Formula	System	Theory	Remark	¹¹⁵In C_Q [MHz]
InGaZnO4 in a low-density amorphous state at 5.53 g/cm³	In atom (bonded to 5 O; 3.88 Å from the defect) at an O vacancy holding one H (charge +1; as H on metal; the missing O was bonded to 1 In, 1 Ga and 1 Zn; nearest metals Ga at 1.7 Å, Zn at 2.0 Å, In at 2.3 Å, Ga at 2.8 Å and Ga at 3.3 Å)	LAK on r2SCAN geometries	such values missed their lab check, which had only other elements; a learned potential made the glass; includes a lasting rearrangement of the glass	213